## Au<sub>3</sub>In (Pm-3m, No. 221)
SG4 results
density of states within about 0.2 eV of the Fermi level: 0.302 states/eV per atom
mean Fermi velocity: 12.26 10⁵ m/s

## ZrFe<sub>4</sub>Au (F-43m, No. 216), -1.5% equibiaxial strain in (001)
PBEsol+DMFT results
largest lasting moment of a d shell in the paramagnet: 1.565 μB
largest instantaneous moment of a d shell: 2.258 μB
mass enhancement of the quasiparticles: 3.714

## ordered K<sub>0.2</sub>Na<sub>0.8</sub>Cl (R-3m, No. 166)
HSE06 hybrid DFT results
calculated band gap: 6.4 eV

## ordered HgS<sub>0.2</sub>Te<sub>0.8</sub> (Imm2, No. 44)
Stillinger-Weber (force field) results
volume: 32 Å³ per atom

## Cu3Au-type PtCu<sub>3</sub>, under uniaxial strain of +3% in the [110] direction
PET-OMAD-S (machine-learned potential) results
remark: without LO-TO splitting
highest zone-center phonon: 234 cm⁻¹

## TaRuCoMg (F-43m, No. 216)
DFT (PBEsol) results
elastic constant C44: 104.6 GPa
Drude plasma energy (mean over directions): 2.040 eV
resistivity times mean free path, ρλ (mean over directions): 48.22 10⁻¹⁶ Ω m²
Poisson's ratio (Hill average): 0.281
longitudinal speed of sound in a polycrystal: 5.634 km/s
transverse speed of sound in a polycrystal: 3.108 km/s

## ScIr<sub>2</sub>Ga (Fm-3m, No. 225), -2% equibiaxial strain in (110)
HSE06 hybrid DFT results
lowest optical phonon at the zone centre (negative if imaginary): 164.0 cm⁻¹

## KLiZnO<sub>2</sub> (P3m1, No. 156)
PET-OMAD-S (machine-learned potential) results
remark: without LO-TO splitting
highest zone-center phonon: 548 cm⁻¹